Computed values

W/o-HfO2/W stack in short circuit ((001)-oriented Pca2_1 film, (110)-oriented metal), film thickness 6 cation planes, BCC W electrodes strained to the film, sharp interfaces, single domain, cubic fluorite reference for P
functional: r2SCAN+rVV10
remark: the same calculation in HSE06 missed its lab check; the film is so thin that its interfaces distort its middle
n-type Schottky barrier with polarisation pointing away from the interface: 1.91 eV
electron SBH at the interface on the head side of the polarization vector: 2.17 eV
hole barrier height for polarization directed away from the interface: 3.11 eV
p-type SBH (polarization into the interface): 2.85 eV

solution reaction NH3 + Si(NH2)3(N(SiH3)2) → Si(NH2)4 + SiH3(NHSiH3) (solvent: water), un-ionized molecules at 1 M in pure water, without explicit solvation
functional: DLPNO-CCSD(T)/CBS//B3LYP-D4 plus ωB97M-V/SMD solvation
remark: checked against only a few measurements
Gibbs free energy of reaction at 25 °C: 10.7 kJ mol⁻¹